First-principles data

DFT (r2SCAN) gives a Ga atom (bonded to 5 O; to 4 O without the defect; 3.57 Å from the defect) at interstitial H (charge -1; as a hydroxyl; nearest metals Zn at 2.4 Å, Ga at 2.4 Å, Ga at 2.8 Å, Ga at 3.4 Å and Ga at 3.6 Å) in non-crystalline InGaZnO4 formed by cooling at 270 kelvin per picosecond (remark: not checked against measurements; a learned potential made the glass; metals trap two of the electrons, and in HSE06 such forms are almost never as stable as charge +1; includes a lasting rearrangement of the glass; without the cell's charged background, about 0.2 eV higher per unit of positive charge; with the core hole its sign may differ) a Ga 1s binding energy shift in the initial-state approximation, relative to the Ga mean in the pristine film of -0.30 eV and an initial-state Ga 1s core-level binding energy shift relative to the same atom in the defect-free structure of -0.45 eV.

HSE06-D3(BJ)//r2SCAN+rVV10 predicts that the reaction O-H* + Ru(dmpd)2 → O-Ru(dmpd)* + Hdmpd (Ru(dmpd)2 = bis(2,4-dimethylpentadienyl)ruthenium) at a full inhibitor layer of bis(dimethylamino)dimethylsilane (bound by SiMe2(NMe2)2 + H* → SiC4H12N* + C2H7N; 0.7 per nm²) on methylated amorphous SiO2 with 2.8 × 10¹⁴ Si-CH3/cm² and 1.4 × 10¹⁴ OH/cm² (SiOCH model) (1.45 nm² surface unit cell) (remark: not checked against measurements; a higher saddle may lie on the way; from a constrained structure, not a true saddle; one patch of a glass that a learned potential made; the slab may have a lower form; the true top may be higher) has a transition-state energy relative to the separated reactants of 2.20 eV, an activation barrier from the adsorbed state of 3.01 eV and a shift of the transition-state energy by the inhibitor, inhibited less uninhibited surface, each at its best site of 1.85 eV.

HSE06 on r2SCAN+rVV10 geometries gives a free-standing (101) film of 8 cation layers cut from polar orthorhombic (Pca21) HfO2 (polar axis c, with 1 × (NH2⁻ added on the positive face and H⁺ added on the negative face) per 36 Å² cell) (remark: not checked against measurements; sensitive to the arrangement of H; the k-mesh can miss a band edge) a depth of the bulk conduction band minimum below the vacuum level of the positive polar face of 1.16 eV and a bulk-based EA of the negatively polarized surface of 0.72 eV.